DFT results

r2SCAN ΔSCF on r2SCAN+rVV10 geometries predicts that a C atom (bonded to 3 H and Ga; one of 3 alike) of intact adsorbed GaMe3 on α-cristobalite SiO2(101) with 2.4 OSiMe3 and 2.4 OH per nm² (coverage 0.61 per nm²) (remark: not checked against measurements; one of several forms of this termination) has an E_B(C 1s) − E_B(C 1s, C bonded to 3 H and Ga in gas-phase GaMe3) of -1.49 eV, an initial-state part of the C 1s shift (relative to C bonded to 3 H and Ga in gaseous GaMe3) of -0.61 eV and a final-state (screening) part of the C 1s shift (relative to C bonded to 3 H and Ga in gaseous GaMe3) of -0.88 eV.

r2SCAN+rVV10 predicts that OH on 4H-SiC(0001) terminated by one H atom per surface Si atom (molecular adsorbate, areal density 1.02 nm⁻²) (remark: not checked against measurements; a self-trapped state could be lower; the gap nearly closes, so it's sensitive to the cell and method; at best metastable, as a reacted form is lower in r2SCAN+rVV10) has an adsorption energy, negative when adsorption is favourable of -0.35 eV.

ωB97M-V//ωB97X-D3(BJ) predicts that the dissociation of gaseous BiF3⁺ into BiF2 and F⁺ (remark: not checked against measurements) has a 0 K dissociation energy of 9.33 eV.

PBEsol with spin–orbit coupling + a Boltzmann-Landauer line model gives a polycrystalline CsCl-type IrAl line with an insulating liner 1 nm thick (trench twice as deep as wide, 295 K, diffuse walls, grain length a third of the conductor's width) (remark: not checked against measurements; some of the line model's inputs missed their lab checks; the functionals differ widely on the bulk resistivity; the grain boundaries' resistance may not be converged) a line resistance (12 nm trench width) of 12100 Ω/μm.

r2SCAN + harmonic transition-state theory gives O_i diffusion in TaC (Fm-3m, no. 225) (remark: not checked against measurements; most of the impurity would be trapped at vacancies, so a measured diffusivity would be lower) a log₁₀ D (D in m²/s) at 100 °C of -19.5, a log₁₀ D (D in m²/s) at 400 °C of -13.8, a log₁₀ D (D in m²/s) at 800 °C of -11.1, a diffusion activation energy Q (from the slope of the Arrhenius plot at 400 °C) of 0.95 eV and a log10 of the diffusion pre-exponential factor D_0 (m²/s) at 400 °C of -6.7.

ωB97X-D3(BJ) predicts that the reactant complex of the gas-phase reaction Ru(tmm)(CO)2 + HOSiH2OSiH2OH → RuH(OSiH2OSiH2OH)(tmm)(CO)2 (singlet; second reactant: a molecular model of a pair of neighbouring silanols; surface modeled: silica; tmm: trimethylenemethane) has a H–O distance (bond broken in the reaction) of 0.96 Å, a Mayer bond order of the H–O bond broken in the reaction of 0.93, a ruthenium–hydrogen distance for the bond that the reaction forms of 3.45 Å, a bond order (Mayer) of the Ru–H bond formed on going from reactants to products of 0.00, a ruthenium–oxygen distance for the bond that the reaction forms of 3.34 Å and a bond order (Mayer) of the Ru–O bond formed on going from reactants to products of 0.00.

ωB97M-V//ωB97X-D3(BJ) gives the gas-phase dissociative electron attachment e⁻ + GeHMeCl2 → GeHCl2 + CH3⁻ (remark: not checked against measurements) a thermochemical threshold at 0 K of 3.31 eV.

optB88-vdW//rev-vdW-DF2 predicts that C2H5(ads) → C2H4(ads) + H(ads) on the Cu(111) surface (remark: the same calculation in rev-vdW-DF2 missed its lab check) has an E_a from the adsorbed reactant of 0.81 eV.

DFT-LDA predicts that Al-doped rutile TiO2 with 2 Al replacing Ti and 1 O vacancy per 16 formula units (epitaxial (110) film at 50% of the coherent strain on RuO2, lowest in energy of the configurations tested, space group Cm, referred to ideal rutile axes, a ≤ b) (remark: not checked against measurements; the rutile cell can't hold a distortion that may lower it; for one orientation of the dopants) has a unit-cell edge length a of 4.488 Å, a lattice constant b of 4.488 Å, a cell parameter along the c axis of 2.995 Å, a cell volume divided by the number of formula units of 30.15 Å^3 and a maximum deviation of the cell angles from 90° of 1.2 deg.

scalar-relativistic Hartree-Fock gives a free pair of neutral yttrium and palladium atoms (lowest-energy electronic solution found, head-on encounter, energy as E_CM) (remark: not checked against measurements) a closest-approach distance at 1000 eV of 0.677 Å and a closest-approach distance at 3000 eV of 0.4783 Å.

transition-state theory on rev-vdW-DF2//r2SCAN+rVV10 gives Si2H6 adsorbed on Si0.5Ge0.5(100)-(2×1), with one H on each dimer atom (1.22 nm² cell, gas at 10 Pa) (remark: not checked against measurements; one random arrangement of the alloy) a lg θ_eq for molecular adsorption at 250 °C, with no reactions considered of -8.8.

r2SCAN-D4//ωB97X-D3(BJ) predicts that the gas-phase dissociative electron attachment e⁻ + MoCp(NH2)2 → MoCp(NH2)⁻ + NH2 (remark: not checked against measurements; a ground state's spin is unsure) has a thermochemical threshold at 0 K of 2.80 eV.

r2SCAN on r2SCAN+rVV10 geometries gives a free-standing (111) film of 5 cation layers cut from polar orthorhombic (Pca21) ZrO2 (polar axis c, with 1 HCl taken up on each face per 46 Å² cell) (remark: not checked against measurements; it may have no barrier to the lower form; sensitive to the arrangement of H; only metastable) an E_vac(P+ face) − E_vac(P− face) of -2.52 eV.

RPBE//rev-vdW-DF2 predicts that the reaction CH2NH2* → CH2* + NH2* on Si-terminated HfSi(210) (axes b < c < a) has an E_a from the adsorbed reactant of 0.97 eV.

r2SCAN+rVV10//rev-vdW-DF2 gives the reaction cyclo[C(C(C)(CH2))CHCHC(CO)CHCH]* → cyclo[C(CC)CHCHC(CO)CHCH]* + CH2* on Ru(10-11) (remark: not checked against measurements) a ΔE of reaction with adsorbates at infinite separation of 0.05 eV.

r2SCAN meta-GGA predicts that N on O's site next to Ti on Ga's site in beta-Ga2O3 (C2/m) (in its lowest form at each charge) (remark: the pair may not be bound; not checked against measurements) has a relaxation volume of the defect with charge +1, electron chemical potential at the VBM of 3.5 Å^3 and a relaxation volume for q = +1, E_F at the CBM of 10.7 Å^3.

HISS predicts that substitutional ruthenium on the hafnium site (RuHf) in monoclinic HfO2 (P2_1/c, no. 14) (total magnetic moment 1 μB for q = -1 and 0 μB for q = -2) (remark: such barriers missed their lab check, and real ones can be far lower) has a classical activation energy for electron capture at charge -1, from the CC diagram of 0.22 eV and a non-radiative electron-capture barrier by Marcus theory, starting from charge state -1 of 0.19 eV.

a collision-limit estimate on ωB97M-V//PBE0-D3(BJ) predicts that the gas-phase reaction ZrF4(NMe3) → ZrF4 + NMe3 (remark: not checked against measurements) has a log₁₀ of the upper-bound high-pressure-limit rate coefficient in s⁻¹ at 200 °C of 6.0, a log₁₀ of the upper-bound high-pressure-limit rate coefficient in s⁻¹ at 300 °C of 8.2 and a log₁₀ of the upper-bound high-pressure-limit rate coefficient in s⁻¹ at 400 °C of 9.6.

r2SCAN meta-GGA gives hexagonal wurtzite Al0.67Sc0.33N with a cation-site Zn fraction of 8.33% and an anion-site O fraction of 8.33% (σ = 0, single SQS configuration, Al28Sc16Zn4N44O4) an open-circuit longitudinal sound velocity along the c axis of 8.22 km s⁻¹.

rev-vdW-DF2 gives CH2CHCCH(ads) → CHCHCCH(ads) + H(ads) on the Rh(211) surface a d(C–H) at the transition state for the bond being cleaved of 1.59 Å, a ν_imag of the transition state (magnitude, slab frozen) of 781 cm⁻¹, a Bader charge on the adsorbate in the transition state (net) of -0.49 e and a change in forward activation energy on including zero-point energy of -0.13 eV.

PBEsol ΔSCF on r2SCAN+rVV10 geometries gives a surface Al atom (bonded to 3 N, and to Cl of the adsorbate; level with the adsorbate-free surface's top heavy atom) beside intact adsorbed AlMe2Cl on clean (10-10)-oriented AlN surface (adsorbed at an areal density of 1.08/nm²) (remark: its lab check passed, but had no case like this; its calibration, in a metal, may not carry over; at best metastable, as a reacted form is lower) a binding energy E_b of the aluminum 2p3/2 level with respect to the vacuum level of the surface without adsorbates (calibrated to one measured line) of 78.07 eV.

HSE06 hybrid DFT predicts that the nitrogen-nitrogen pair (N_i–N_i) in GaN (charge +1, spin 1/2, about C1 symmetry, nucleus: Ga with 4 N at 1.85 to 2.01 Å and 2 Ga at 2.72 to 2.73 Å, 1.85 Å from the atom with the most spin) has a site spin magnetisation (Voronoi-cell integration) of 0.007 electrons, an atomic s spin population ρ_s (PAW sphere) of 0.002 electrons and a d-orbital spin population in the atom's PAW sphere of 0.006 electrons.

r2SCAN+rVV10 predicts that one Fe atom on free-standing monolayer h-BN with a six-atom hole (one ring) whose 6 rim atoms each carry one H (remark: not checked against measurements; a lower path may be missing; assumes that the spin changes freely) has a trans-sheet penetration energy barrier measured from the as-landed position of 0.98 eV.

transition-state theory on r2SCAN+rVV10 gives the reaction O-H* + MoCl5 → O-MoCl4* + HCl at a full inhibitor layer of (dimethylamino)dimethyl(octyl)silane (bound by SiMe2(nOct)(NMe2) + H* → SiC10H23* + C2H7N; 2.7 per nm²), less one molecule per cell, on amorphous Al2O3 with 7.2 OH per nm² (1.11 nm² cell, gas at 10 Pa) (remark: not checked against measurements; energies may be too low, as the slab itself rearranged; one patch of a glass that a learned potential made; the slab has a lower form; with estimated vibrations) an Arrhenius parameter E_a for the rate constant from the adsorbed state at 400 °C of 0.64 eV, a log10 of the attempt frequency for reaction from the adsorbed state in s⁻¹ at 400 °C of 11.0, a log10 of the forward rate constant from the adsorbed state (s⁻¹) at 400 °C of 6.2, a log10 k_r (reverse reaction, k_r in s⁻¹) at 400 °C of 9.7 and a log10 of the reaction probability at 400 °C of -4.9.

LAK on r2SCAN geometries gives an H atom (of a hydroxyl; nearest O at 0.991 and 1.68 Å; its O has In at 2.13 Å (which has 6 O), In at 2.35 Å (6 O), In at 2.63 Å (6 O)) at an O vacancy holding two H (charge +2; as one H on metal and a hydroxyl; the missing O was bonded to 3 In; nearest metals In at 1.8 Å, In at 2.5 Å, In at 2.7 Å, Zn at 3.3 Å and In at 3.5 Å) in amorphous mixed oxide of indium, gallium and zinc in the atomic proportions 3:1:1 (remark: such values missed their lab check, which had only other elements; a learned potential made the glass) a ²H quadrupolar coupling constant (C_Q) of 0.209 MHz and an EFG tensor asymmetry of 0.07.

r2SCAN+rVV10//PBE0-D3(BJ) gives the gas-phase reaction Mo(N(CH3)2)4 → MoH(N(CH3)2)3 + CH3NCH2 (remark: not checked against measurements; a ground state's spin is unsure) a ΔH_rxn at 298 K of 172.5 kJ mol⁻¹.

r2SCAN+rVV10 predicts that a 3-atom Ag cluster on bare Ge(100), with buckled dimers (p(2×2)) (lowest heaped or upright form) (remark: may include a change of the surface itself; an atom lies within the surface) has a minimum Ag-Ag interatomic distance in the cluster of 2.69 Å, a distance to the nearest surface Ge atom of 2.50 Å, an overall charge state of the cluster from Bader charge analysis of 0.16 e, a cluster-projected net spin moment, Hirshfeld scheme of 0.0 μ_B and an adhesion energy relative to the free cluster frozen in its supported geometry (positive = bound) of 4.22 eV.

ωB97M-V//r2SCAN+rVV10 predicts that the reaction SnH3* → SnH* + H2(g) (elimination from an adsorbed fragment; the group's H leaves with one of its own H atoms) at two bonded surface atoms (Si-SnH3 and Si-H) on otherwise H-covered Si(110) (1.25 nm² cell) (remark: not checked against measurements; the surface rearranged as it relaxed) has an energy change of reaction, final state = separated products of 0.69 eV, a ΔE(ads. products), pre-desorption reaction energy of 0.55 eV and a ΔE_des of the gaseous product of 0.15 eV.

PBEsol (partly with r2SCAN force constants) + T-matrix and Boltzmann transport gives an arsenic interstitial (As_i) in MgO (charge +3, defect conc. 1E20 cm-3, w/o free-carrier scattering) (remark: the same calculation in r2SCAN missed its lab check on dopants that give free carriers; the defect's scattering is probably a little low) an average phonon-defect relaxation rate 1/τ at 2 THz, force-constant change only of 42 ns⁻¹, an average phonon-defect relaxation rate 1/τ at 3 THz, force-constant change only of 240 ns⁻¹, an average phonon-defect relaxation rate 1/τ at 4 THz, force-constant change only of 350 ns⁻¹, an average phonon-defect relaxation rate 1/τ at 6 THz, force-constant change only of 320 ns⁻¹, an average phonon-defect relaxation rate 1/τ at 8 THz, force-constant change only of 290 ns⁻¹ and an average phonon-defect relaxation rate 1/τ at 12 THz, force-constant change only of 380 ns⁻¹.

HSE06 hybrid DFT gives a Si dangling bond (backed by three Si, a centre of the Pb family) near the interface of SiO2 layer on Si0.75Ge0.25(110) strained to match silicon in-plane (1.0 Å from interface 1 on the Si0.75Ge0.25 side) (remark: one site in one model; this method missed its lab check) a Fermi contact coupling of 29Si at the atom carrying the most spin, charge state 0 of -248.7 MHz.

r2SCAN+rVV10 predicts that the reaction Hf(MeCp)2Me(OMe) → Hf(MeCp)2Me* + OMe* (Hf(MeCp)2Me(OMe) = methoxo(methyl)bis(methylcyclopentadienyl)hafnium) on bare TiN(100) (1.16 nm² cell) has a d_TS(Hf–O) of the bond cleaved in the reaction of 3.51 Å and a TS imaginary frequency (lower bound) of 128 cm⁻¹.

PBEsol on HSE06 geometries gives the model's 83 O atoms bonded to two Si in the amorphous SiO2 in a stack of SiO2/Si(111) stack (structure 2) (remark: atoms' shifts narrowly missed their lab check; one small model of the interface) a mean O 1s chemical shift (initial state) from the average binding energy in the bulk-like region of the amorphous SiO2 of -0.02 eV, a lowest initial-state contribution to the oxygen 1s chemical shift from the mean peak position inside the amorphous SiO2 of -0.32 eV and a maximum initial-state O 1s binding energy minus the corresponding average inside the amorphous SiO2 of 0.31 eV.